DFT results

Calculations on PdPtS<sub>2</sub> (palladium platinum sulfide) (space group Pmna, #53) with DFT-r2SCAN yield a shortest Pt–S bond length of 2.32 angstrom and a shortest Pd–S bond length of 2.33 angstrom.
Calculations on intermetallic HfRh<sub>2</sub>Sn<sub>2</sub> (space group Pmmn, #59) with DFT-r2SCAN yield a shortest Rh–Sn bond length of 2.67 angstrom and a shortest Hf–Rh bond length of 2.70 angstrom.
With DFT-r2SCAN, we obtain for intermetallic CoPt (space group P4/nmm, #129) a NN Co–Co separation of 2.41 angstrom and a shortest Co–Pt bond length of 2.63 angstrom.
Calculations on intermetallic La<sub>8</sub>CuAl<sub>2</sub> (space group C2/m, #12) with DFT-r2SCAN yield a shortest La–Cu bond length of 3.06 angstrom and a shortest La–Al bond length of 3.23 angstrom.
With DFT-r2SCAN, we obtain for SrAu<sub>6</sub>Ge (strontium gold germanide) (space group R-3m, #166) a shortest Au–Ge bond length of 2.54 angstrom and a shortest Sr–Au bond length of 3.36 angstrom.
With DFT-r2SCAN, we obtain for intermetallic Mg<sub>3</sub>Pd<sub>12</sub>Zn (space group P4/mmm, #123) a NN Pd–Pd separation of 2.73 angstrom, a shortest Pd–Zn bond length of 2.73 angstrom and a shortest Mg–Pd bond length of 2.77 angstrom.
With r2SCAN+rVV10, we obtain for intermetallic CdBi<sub>2</sub> (space group I4/mmm, #139) a shortest Cd–Bi bond length of 2.95 angstrom.
Calculations on Nd<sub>2</sub>Pd<sub>2</sub>O<sub>7</sub> (neodymium palladium oxide) (space group Fd-3m, #227) with DFT-r2SCAN yield a shortest Pd–O bond length of 2.03 angstrom and a shortest Nd–O bond length of 2.25 angstrom.
With r2SCAN+U, we obtain for Cs2GaVF6 (space group R-3m) a shortest V–F bond length of 1.96 angstrom, a shortest Ga–F bond length of 2.55 angstrom and a shortest Cs–F bond length of 3.19 angstrom.
Calculations on intermetallic TaIr<sub>2</sub>Cu (space group I4/mmm, #139) with DFT-r2SCAN yield a shortest Ir–Cu bond length of 2.69 angstrom and a shortest Ta–Ir bond length of 2.69 angstrom.
With DFT-r2SCAN, we obtain for intermetallic NbVNi (space group Amm2, #38) a shortest V–Ni bond length of 2.37 angstrom, a NN V–V separation of 2.37 angstrom, a NN Ni–Ni separation of 2.39 angstrom and a shortest Nb–Ni bond length of 2.74 angstrom.
With r2SCAN+rVV10, we obtain for PbInSeI (space group R3m, #160) a shortest Pb–Se bond length of 3.00 angstrom, a shortest In–Se bond length of 3.11 angstrom and a shortest Pb–I bond length of 3.33 angstrom.